Computed values

When Sc₄PdAg₃ (110) (No. 123) (slab thickness = 9.4 Å) is calculated with GGA-PBEsol, the γ_surf is 1.28 J m-2.
When Ta₂NbWC₄ (110) (No. 99) (slab thickness = 11.1 Å) is calculated with HSE (remark: doubtful: it includes the strain energy of another functional's geometry), the γ_surf is 1.53 J m-2.
When the (110) surface of Rh2NiGe (Fm-3m) (8.3 Å film) is calculated with SOGGA (remark: doubtful: it includes the strain energy of another functional's geometry), the γ_surf is 2.01 J m-2.
When FePt₂Au (112̄0) (No. 166) (slab thickness = 5.5 Å) is calculated with PET-OMat-S (machine-learned potential), the γ_surf is 1.72 J m-2.
When Pt₂NiSi₄ (112̄0) (No. 166) (slab thickness = 9.4 Å) is calculated with r2SCAN+rVV10, the γ_surf is 1.64 J m-2.
When the (11-20) surface of HgMgTe2 (R3m) (4.6 Å film) is calculated with r²SCAN, the γ_surf is 0.23 J m-2.
We ran PET-MAD-S 1.6 (machine-learned potential) on the (101) surface of Sc3Ru2Al (P4/mmm) (9.2 Å film) and found that its γ_surf is 2.21 J m-2.
When the (010) surface of La3In2Ga2 (C2/m) (8.3 Å film) is calculated with optB88-vdW (remark: doubtful: it includes the strain energy of another functional's geometry), the γ_surf is 1.03 J m-2.
We ran EAM (force field) on Fe₅Co₃PtNi (110) (No. 99) (slab thickness = 3.8 Å) and found that its γ_surf is 1.93 J m-2.
When Fe₅Pt₄Pd (110) (No. 10) (slab thickness = 6.9 Å) is calculated with EAM (force field), the γ_surf is 2.63 J m-2.
When NiAg₂Cu₄ (100) (No. 107) (slab thickness = 5.5 Å) is calculated with GGA-PBEsol (remark: doubtful: the cells may differ in a second way, such as a distortion that only some of them made, so their differences needn't come from the stated change), the γ_surf is 1.67 J m-2.
When TlCdBr₃ (001) (No. 62) (slab thickness = 22.8 Å) is calculated with PET-OMAD-S (machine-learned potential), the γ_surf is 0.10 J m-2.